Cr-doped polar orthorhombic Hf$_{0.5}$Zr$_{0.5}$O$_{2}$ (Pca2₁) with Cr on 12.5% of cation sites and charge-compensating vacancies on 3.12% of O sites, no applied stress, random alloy modelled by one Hf$_{14}$Zr$_{14}$Cr$_{4}$O$_{62}$ SQS, single-domain, axis convention: 1 the longest axis, 3 parallel to P on the fluorite-referenced branch
functional: GGA-PBEsol
remark: not checked against measurements
piezoelectric strain constant d$_{33}$: -4.7 pm/V
piezoelectric strain constant d$_{31}$: -2.0 pm/V
piezoelectric strain constant d$_{32}$: -1.5 pm/V
piezoelectric strain constant d$_{15}$: -2.3 pm/V
piezoelectric strain constant d$_{24}$: 6.6 pm/V
effective piezoelectric coefficient d33,f of a clamped film along c: -5.72 pm/V

Ga-doped wurtzite Al$_{0.67}$Sc$_{0.33}$N with Ga on 50% of cation sites, unstressed single-domain crystal, disorder represented by a single Ga$_{24}$Sc$_{16}$Al$_{8}$N$_{48}$ quasirandom cell
functional: HSE
remark: the same calculation in r2SCAN+rVV10 missed its lab check
piezoelectric strain constant d$_{33}$: 12.9 pm/V
piezoelectric strain constant d$_{31}$: -5.0 pm/V
piezoelectric strain constant d$_{15}$: -2.8 pm/V
effective piezoelectric coefficient d33,f of a clamped film along c: 7.68 pm/V

In/Ta co-substituted Pca2₁ ZrO$_{2}$ (In on 6.25% of cation sites, Ta on 6.25% of cation sites), no applied stress, random alloy modelled by one Zr$_{28}$In$_{2}$Ta$_{2}$O$_{64}$ SQS, single-domain, axis convention: 1 the longest axis, 3 parallel to P on the fluorite-referenced branch
functional: HSE
remark: not checked against measurements
piezoelectric strain constant d$_{33}$: -1.8 pm/V
piezoelectric strain constant d$_{31}$: -6.5 pm/V
piezoelectric strain constant d$_{32}$: -2.0 pm/V
piezoelectric strain constant d$_{15}$: -4.8 pm/V
piezoelectric strain constant d$_{24}$: 7.1 pm/V
effective piezoelectric coefficient d33,f of a clamped film along c: -3.89 pm/V

Sr-doped wurtzite Zn$_{0.67}$Mg$_{0.33}$O with Sr on 4.17% of cation sites, unstressed single-domain crystal, disorder represented by a single Zn$_{30}$Mg$_{16}$Sr$_{2}$O$_{48}$ quasirandom cell
functional: r²SCAN
remark: the same calculation in r2SCAN+rVV10 missed its lab check
piezoelectric strain constant d$_{33}$: 16.4 pm/V
piezoelectric strain constant d$_{31}$: -7.4 pm/V
piezoelectric strain constant d$_{15}$: -11.1 pm/V
effective piezoelectric coefficient d33,f of a clamped film along c: 8.03 pm/V